First-principles data

| formula | symmetry | system | theory | remark | result |
|---|---|---|---|---|---|
| hexagonal gallium mononitride | - | Pt_{i} center, charge +3, spin 1/2, about C1 symmetry, nucleus: Ga with 4 N at 1.89 to 1.99 Å and 1 Ga at 2.73 Å, 3.94 Å from the atom with the most spin | r²SCAN on HSE06 geometries | this charge is never the stable one; the sign means little, as η is near 1 | quadrupole coupling eQVzz/h of ⁶⁹Ga -30.5 MHz |
| β-gallia | C2/m | nearest-neighbor Ga_{i}–N_{O} pair, charge +1, spin 1/2, on the O site with 3 Ga at a mean 1.87 Å, about Cs symmetry, nucleus: Ga with 3 O at 1.85 to 1.95 Å, 1 N at 1.96 Å and 1 Ga at 2.52 Å, part of the defect and with the most spin | r²SCAN on HSE06 geometries | this charge is never the stable one | quadrupole coupling eQVzz/h of ⁶⁹Ga -28.4 MHz; net spin on the atom (in its Voronoi cell) 0.236 electrons |